We ran r²SCAN on Nd2Rh2In (P4/mbm) and found that its Nd 5d partial density of states at the Fermi level per eV per Nd atom is 0.57, its Rh 4d partial density of states at the Fermi level per eV per Rh atom is 0.51, its In 5s partial density of states at the Fermi level per eV per In atom is 0.060 and its In 5p partial density of states at the Fermi level per eV per In atom is 0.39. When Ir$_2$La$_6$SeTe$_3$ (C2/m) is calculated with r²SCAN+rVV10, the La 5d partial density of states at the Fermi level per eV per La atom is 0.63, the La 4f partial density of states at the Fermi level per eV per La atom is 0.071, the Ir 5d partial density of states at the Fermi level per eV per Ir atom is 0.075, the Te 5s partial density of states at the Fermi level per eV per Te atom is 0.007, the Te 5p partial density of states at the Fermi level per eV per Te atom is 0.13 and the Se 4p partial density of states at the Fermi level per eV per Se atom is 0.032. We ran r²SCAN on NaPSi (Cmcm) and found that its Si 3p partial density of states at the Fermi level per eV per Si atom is 0.053 and its P 3p partial density of states at the Fermi level per eV per P atom is 0.066. When Y12Pd6Al (Im-3) is calculated with r²SCAN, the Y 4d partial density of states at the Fermi level per eV per Y atom is 0.94, the Pd 4d partial density of states at the Fermi level per eV per Pd atom is 0.066 and the Al 3p partial density of states at the Fermi level per eV per Al atom is 0.22. We ran r²SCAN on Au$_3$MgPd$_2$ (P$\bar{1}$) and found that its Pd 4d partial density of states at the Fermi level per eV per Pd atom is 0.30 and its Au 5d partial density of states at the Fermi level per eV per Au atom is 0.086. We ran r²SCAN on AlSc$_7$ (Fm$\bar{3}$m) and found that its Sc 3d partial density of states at the Fermi level per eV per Sc atom is 0.84 and its Al 3p partial density of states at the Fermi level per eV per Al atom is 0.16. We ran r²SCAN on ScZn2Al (Cmcm) and found that its Sc 3d partial density of states at the Fermi level per eV per Sc atom is 0.85, its Zn 3d partial density of states at the Fermi level per eV per Zn atom is 0.013 and its Al 3p partial density of states at the Fermi level per eV per Al atom is 0.30. When HoSnGe (Cmcm) is calculated with r²SCAN, the Ho 5d partial density of states at the Fermi level per eV per Ho atom is 0.50, the Sn 5s partial density of states at the Fermi level per eV per Sn atom is 0.035, the Sn 5p partial density of states at the Fermi level per eV per Sn atom is 0.37, the Ge 4s partial density of states at the Fermi level per eV per Ge atom is 0.024 and the Ge 4p partial density of states at the Fermi level per eV per Ge atom is 0.22. When CuIn$_2$Sc$_6$ (P$\bar{6}$2m) is calculated with r²SCAN, the Sc 3d partial density of states at the Fermi level per eV per Sc atom is 0.71, the Cu 3d partial density of states at the Fermi level per eV per Cu atom is 0.057, the In 5s partial density of states at the Fermi level per eV per In atom is 0.015 and the In 5p partial density of states at the Fermi level per eV per In atom is 0.22. When Ba2PdSi (Amm2) is calculated with r²SCAN, the Ba 5d partial density of states at the Fermi level per eV per Ba atom is 0.48, the Pd 4d partial density of states at the Fermi level per eV per Pd atom is 0.18 and the Si 3p partial density of states at the Fermi level per eV per Si atom is 0.44. We ran r²SCAN on AuPt$_2$Sc$_4$Zn (R$\bar{3}$m) and found that its Sc 3d partial density of states at the Fermi level per eV per Sc atom is 0.66, its Pt 5d partial density of states at the Fermi level per eV per Pt atom is 0.21, its Au 5d partial density of states at the Fermi level per eV per Au atom is 0.11 and its Zn 3d partial density of states at the Fermi level per eV per Zn atom is 0.011. We ran r²SCAN on CaIn$_2$Pd$_2$ (P4/nmm) and found that its Ca 3d partial density of states at the Fermi level per eV per Ca atom is 0.37, its Pd 4d partial density of states at the Fermi level per eV per Pd atom is 0.21, its In 5s partial density of states at the Fermi level per eV per In atom is 0.083 and its In 5p partial density of states at the Fermi level per eV per In atom is 0.55.